Calculated properties

a-InGaZnO₄ model prepared by cooling at 270 K/ps, In atom (bonded to 6 O; 2.65 Å from the defect) at interstitial H (charge +1; as a hydroxyl; nearest metals Zn at 2.6 Å, In at 2.6 Å, In at 2.7 Å, Ga at 3.4 Å and Ga at 3.4 Å) by HSE06 on r2SCAN geometries (remark: such values missed their lab check, which had only other elements; a learned potential made the glass; the sign means little, as η is near 1) -> ¹¹⁵In NMR quadrupolar coupling parameter C_Q -154 MHz
amorphous indium gallium zinc oxide with an atomic ratio of In:Ga:Zn = 1:1:2, In atom (bonded to 6 O; 2.82 Å from the defect) at interstitial H (charge +1; as a hydroxyl; nearest metals Zn at 2.5 Å, Zn at 2.6 Å, In at 2.7 Å, In at 2.8 Å and Ga at 2.9 Å) by LAK on r2SCAN geometries (remark: such values missed their lab check, which had only other elements; a learned potential made the glass; includes a lasting rearrangement of the glass) -> ¹¹⁵In NMR quadrupolar coupling parameter C_Q 189 MHz
amorphous indium gallium zinc oxide with an atomic ratio of In:Ga:Zn = 5:1:6, In atom (bonded to 6 O; 3.92 Å from the defect) at an O vacancy (charge 0; the missing O was bonded to 1 In and 3 Zn; nearest metals In at 1.5 Å, Zn at 1.5 Å, Zn at 2.4 Å, Zn at 2.9 Å and In at 3.5 Å) by LAK on r2SCAN geometries (remark: such values missed their lab check, which had only other elements; a learned potential made the glass; it may ionize in a larger cell; the sign means little, as η is near 1) -> ¹¹⁵In NMR quadrupolar coupling parameter C_Q -191 MHz
amorphous indium gallium zinc oxide with an atomic ratio of In:Ga:Zn = 2:1:1, In atom (bonded to 5 O and 1 H; to 6 O without the defect; 2.24 Å from the defect) at an O vacancy holding two H (charge +2; as one H on metal and a hydroxyl; the missing O was bonded to 2 In and 2 Zn; nearest metals Zn at 1.9 Å, In at 2.2 Å, In at 2.2 Å, Zn at 2.6 Å and Zn at 3.5 Å) by LAK on r2SCAN geometries (remark: such values missed their lab check, which had only other elements; a learned potential made the glass; the sign means little, as η is near 1) -> ¹¹⁵In NMR quadrupolar coupling parameter C_Q 138 MHz
amorphous indium gallium zinc oxide with an atomic ratio of In:Ga:Zn = 10:1:1, In atom (bonded to 5 O at 2.10 to 2.32 Å), quenched sample no. 4, free of defects by HSE06 on r2SCAN geometries (remark: such values missed their lab check, which had only other elements; a learned potential made the glass) -> ¹¹⁵In NMR quadrupolar coupling parameter C_Q -120 MHz
amorphous indium gallium zinc oxide with an atomic ratio of In:Ga:Zn = 2:2:1, In atom (bonded to 6 O at 2.11 to 2.34 Å), quenched sample no. 7, free of defects by LAK on r2SCAN geometries (remark: such values missed their lab check, which had only other elements; a learned potential made the glass) -> ¹¹⁵In NMR quadrupolar coupling parameter C_Q 146 MHz
amorphous indium gallium zinc oxide with an atomic ratio of In:Ga:Zn = 3:1:1, In atom (bonded to 6 O; 3.34 Å from the defect) at interstitial H (charge +1; as a hydroxyl; nearest metals In at 2.4 Å, In at 2.5 Å, In at 2.6 Å, Ga at 3.1 Å and In at 3.1 Å) by LAK on r2SCAN geometries (remark: such values missed their lab check, which had only other elements; a learned potential made the glass) -> ¹¹⁵In NMR quadrupolar coupling parameter C_Q 202 MHz
amorphous In-Ga-Zn oxide (In:Ga:Zn = 3:1:2), In atom (bonded to 6 O at 2.13 to 2.49 Å), defect-free, quenched sample 3 by r2SCAN meta-GGA (remark: such values missed their lab check, which had only other elements; a learned potential made the glass) -> ¹¹⁵In NMR quadrupolar coupling parameter C_Q 203 MHz, quadrupole asymmetry parameter η 0.87
amorphous indium gallium zinc oxide with an atomic ratio of In:Ga:Zn = 2:3:1, In atom (bonded to 6 O; 3.54 Å from the defect) at an O vacancy (charge 0; the missing O was bonded to 2 In, 1 Ga and 1 Zn; nearest metals Ga at 1.6 Å, In at 1.7 Å, Zn at 2.1 Å, In at 2.5 Å and In at 3.5 Å) by HSE06 on r2SCAN geometries (remark: such values missed their lab check, which had only other elements; a learned potential made the glass) -> ¹¹⁵In NMR quadrupolar coupling parameter C_Q 81 MHz
amorphous In2O3, In atom (bonded to 6 O at 2.12 to 2.28 Å), defect-free, quenched sample 4 by r2SCAN meta-GGA (remark: such values missed their lab check, which had only other elements; a learned potential made the glass) -> ¹¹⁵In NMR quadrupolar coupling parameter C_Q -142 MHz, quadrupole asymmetry parameter η 0.28
In-Zn-O in the amorphous phase (In:Zn at. ratio 5:1), In atom (bonded to 5 O; 3.64 Å from the defect) at interstitial H (charge +1; as a hydroxyl; nearest metals In at 2.6 Å, In at 2.7 Å, In at 2.9 Å, In at 3.0 Å and In at 3.2 Å) by LAK on r2SCAN geometries (remark: such values missed their lab check, which had only other elements; a learned potential made the glass) -> ¹¹⁵In NMR quadrupolar coupling parameter C_Q -188 MHz
In-Ga-O in the amorphous phase (In:Ga at. ratio 3:1), In atom (bonded to 6 O at 2.14 to 2.40 Å), quenched sample no. 4, free of defects by r2SCAN meta-GGA (remark: such values missed their lab check, which had only other elements; a learned potential made the glass) -> ¹¹⁵In NMR quadrupolar coupling parameter C_Q 119 MHz, quadrupole asymmetry parameter η 0.44